Within rev-vdW-DF2, tin zinc telluride (SnZnTe2) [P-6m2, hexagonal] is found to have a mass per unit volume of 4.845 g/cc, a mean distance to the closest neighbouring atom of 2.763 Å, a cell parameter a of 4.284 Å, a cell length c of 18.95 Å and a mean distance between the Te site and its first-shell neighbors of 2.796 Å.
zirconium platinum silicide (ZrPtSi) [F-43m, cubic] (under biaxial strain of -0.5% in the (001) plane) was studied in DFT-PBE, where its mass per unit volume equals 9.123 g/cc, its mean distance to the closest neighbouring atom equals 2.649 Å, its shortest bond length from Si to its first coordination sphere equals 2.649 Å, its distance from Si to its farthest first-shell neighbor equals 2.649 Å and its strain perpendicular to the (001) plane equals 0.563 %.
Within PBE+D3(BJ), PtAs2 [P-3m1] (started as P31m) is found to have a mass per unit volume of 10.58 g/cc, a mean distance to the closest neighbouring atom of 2.531 Å, a cell parameter a of 3.573 Å, a cell length c of 4.898 Å and a shortest interatomic distance involving Pt of 2.531 Å. In the lab, PtAs2 (sperrylite, Pa-3) shows a density of 10.58 g/cm³ (298 K).
WPb2 intermetallic [P6222, hexagonal] was studied in DFT-r2SCAN, where its mass per unit volume equals 14.94 g/cc, its mean distance to the closest neighbouring atom equals 2.970 Å, its cell parameter a equals 5.517 Å, its cell length c equals 7.567 Å and its average Pb-site bond length (10 nearest neighbors) equals 3.108 Å.
Within PBE+D3(BJ), VWS2Se2 [P-3m1, trigonal] is found to have a mass per unit volume of 6.922 g/cc, a mean distance to the closest neighbouring atom of 2.418 Å, a cell parameter a of 3.214 Å, a cell length c of 24.50 Å and an average V-site bond length (6 nearest neighbors) of 2.410 Å.
Within DFT-PBEsol, copper zinc oxide (Cu3ZnO4) [Pmm2, orthorhombic] is found to have a mass per unit volume of 6.211 g/cc, a mean distance to the closest neighbouring atom of 1.965 Å, a cell parameter a of 3.753 Å, a b lattice parameter of 3.992 Å, a cell length c of 5.711 Å and an average Cu-site bond length (5 nearest neighbors) of 2.046 Å.
BaZrGa2Pb2 intermetallic [Amm2, orthorhombic] was studied in DFT-PBE, where its mass per unit volume equals 7.431 g/cc, its mean distance to the closest neighbouring atom equals 2.980 Å, its cell parameter a equals 4.401 Å, its b lattice parameter equals 4.401 Å, its cell length c equals 18.05 Å and its average Ba-site bond length (12 nearest neighbors) equals 3.777 Å.
Within DFT-PBEsol, Al4PAsSb2 [R3m] is found to have a mass per unit volume of 3.746 g/cc, a mean distance to the closest neighbouring atom of 2.499 Å, a cell parameter a of 4.149 Å, a cell length c of 40.80 Å and an average Al-site bond length (4 nearest neighbors) of 2.547 Å.
Within DFT-PBE, magnesium difluoride (MgF2) [Pnma, orthorhombic] is found to have a mass per unit volume of 3.165 g/cc, a mean distance to the closest neighbouring atom of 1.970 Å, a cell parameter a of 5.145 Å, a b lattice parameter of 3.456 Å, a cell length c of 7.353 Å and an average Mg-site bond length (7 nearest neighbors) of 2.161 Å. Measurements on MgF2 (sellaite, P42/mnm) find a density of 3.15 g/cm³ (given as specific gravity).
Within DFT-PBE, iron antimonide (Fe2Sb) [P4/nmm, tetragonal] is found to have a mass per unit volume of 8.068 g/cc, a mean distance to the closest neighbouring atom of 2.548 Å, a cell parameter a of 3.988 Å, a cell length c of 6.041 Å and an average Sb-site bond length (9 nearest neighbors) of 2.774 Å.
Within DFT-PBEsol, barium lanthanum tantalum oxide (Ba2LaTaO6) [Fm-3m, cubic] is found to have a mass per unit volume of 7.095 g/cc, a mean distance to the closest neighbouring atom of 2.238 Å, a cell parameter a of 8.647 Å and an average La-site bond length (6 nearest neighbors) of 2.334 Å.
ordered In0.75Ga0.25P [I-43m, cubic] was studied in DFT-PBEsol, where its mass per unit volume equals 5.785 g/cc, its mean distance to the closest neighbouring atom equals 2.532 Å, its cell parameter a equals 6.760 Å and its average P-site bond length (2 nearest neighbors) equals 2.584 Å.